Calculated properties

1. GeBiSbTe4 in No. 8: rev-vdW-DF2 enthalpy of mixing ΔH_mix from the R3m end members GeSb2Te4 and GeBi2Te4 1.165 meV/atom